{"formula": "Mg3Dy", "sg": "Fm-3m", "xc": "DFT-PBEsol", "remark": "not the ground state", "net magnetic moment μ [μB per atom]": 1.2}
{"formula": "A15 Cr3Rh", "sg": "Pm-3n", "case": "+1.5% shear strain between [110] and [001]", "xc": "SevenNet-0 (machine-learned potential)", "elastic strain energy [meV per atom]": 0.120, "shearing stress [GPa]": 0.205}
{"formula": "Ir8Ni", "sg": "I4/mmm", "case": "under uniaxial strain of +1.5% in the [100] direction", "xc": "GFN1-xTB (tight binding)", "elastic strain energy [meV per atom]": 2.368, "stress along the uniaxial loading direction (positive for tension) [GPa]": 2.973}
{"formula": "ScAgS2O8", "sg": "C2/m", "xc": "DFT-r2SCAN", "formation energy per atom [eV per atom]": -1.9}